Computed values

Zn4FeSe5 [Cm] | DFT (r2SCAN) | distance to the next valence band of its spin: 0.75 eV
KU(BO3)2 [R-3] | r2SCAN+U | distance to the next valence band of its spin: 0.78 eV | distance to the valence top of the other spin: 0.83 eV
Gd2LiRbS4 [Cmcm] | DFT (r2SCAN) | distance to the next valence band of its spin: 0.00 eV
VS2 [R3m] | r2SCAN+rVV10 | distance to the next valence band of its spin: 0.84 eV
PaCrGe2O8 [I-4m2] | r2SCAN+U | distance to the next valence band of its spin: 0.00 eV
FeSeO3F [P2_1/c] | r2SCAN+U | distance to the next valence band of its spin: 0.00 eV
NaAgF3 [P21/c] | DFT (r2SCAN) | distance to the next valence band of its spin: 0.05 eV
WPaO4 [I-4m2] | r2SCAN+U | distance to the next valence band of its spin: 0.27 eV
Na3PaU2N6 [C2/m] | DFT (r2SCAN) | distance to the next valence band of its spin: 1.09 eV
NiHg2Cs3F9 [P-3m1] | r2SCAN+U | distance to the next valence band of its spin: 0.19 eV
SnAg2KF8 [P2/m] | DFT (r2SCAN) | distance to the next valence band of its spin: 0.20 eV
Cs2Ni2PaS4 [C2/m] | DFT (r2SCAN) | distance to the next valence band of its spin: 0.10 eV